First-principles data

At the r²SCAN+rVV10 level, monoclinic As1 Mn2 Na1 Te1 [#10] shows a volume of 24.0 A^3/atom.
According to r²SCAN+rVV10, NiCr2Se4 [C2/m] has a volume of 18.4 A^3/atom.